First-principles data

optB88-vdW predicts that a two-dimensional structure of 1T-TiSe2 (P-3m1) (4 layers) has a vacuum work function of 5.65 eV. r²SCAN gives Si2GeC (P-4m2) (remark: doubtful: it includes the strain energy of another functional's geometry) a SiGe–SiC mixing energy (F-43m endmembers as reference) of 456.7 meV per atom. PET-OMat-S (machine-learned potential) predicts that a neutral Sc antisite on the In site in Sc2Ni2In (P4/mbm) (30-atom cell, from the pure elements) has a ΔE_f of 0.40 eV. WC gives the (110) surface of WMoSi4 (Cmme) (5.9 Å film) a density of states N(E) averaged over approximately E_F ± 0.2 eV of 0.445 states/eV per atom. PBE+D3(BJ) gives a two-dimensional structure of InGaS2 (P63mc) (3 layers) an average nearest-neighbor distance of 2.442 angstrom, a thickness between the outermost atoms of 20.81 angstrom and an average interlayer spacing of 7.933 angstrom. rev-vdW-DF2 gives a sheet of HfSnS2Se2 (P2/m) (1 layer) (remark: doubtful) a vacuum work function of 6.32 eV. GGA-PBE predicts that Ga at the Si position (site 1 of 3) in NbSiC2 (P3m1) (1 in 9) has a density of states N(E) averaged over approximately E_F ± 0.4 eV of 0.360 states/eV per atom. LDA gives a two-dimensional structure of PdNb2S6 (C2/m) (1 layer) a vacuum work function of 5.86 eV. r²SCAN+rVV10 predicts that Ta2W2Mo (0 1 0) (Cm) (4.5 Å film) has a vacuum work function of 4.71 eV. HSE gives ScInN2 (1 1 0) (P4/mmm) (9.0 Å film) a computed smallest direct gap of 1.746 eV. GGA-PBE predicts that LaNiSi (1 1 0) (I41md) (7.3 Å film) has a density of states N(E) averaged over approximately E_F ± 0.2 eV of 0.679 states/eV per atom. GGA-PBEsol predicts that the (001) surface of GeSb (Fm-3m) (11.4 Å film) has a surface energy σ of 0.39 J m-2. GGA-PBEsol predicts that Sn3Si (Fmm2) has a modulus of rigidity (Hill average) of 19.93 GPa and an E_VRH of 51.35 GPa. LDA predicts that C at the N position (next to 3 Ge and 1 Mg) in MgGeN2 (R3m) (1 in 14) (remark: doubtful: the moment doesn't fit the electron count, so bands are partly filled on this k-mesh) has a M_tot per cell of 0.785 μ_B and a largest on-site spin moment of 0.120 μ_B. rev-vdW-DF2 predicts that ScNbC2 (11-20) (R-3m) (8.0 Å film) has a vacuum work function of 4.02 eV. r²SCAN predicts that ZnCdTi2O6 (R3) has a unit-cell edge length a of 5.169 angstrom and a cell parameter along the c axis of 14.29 angstrom.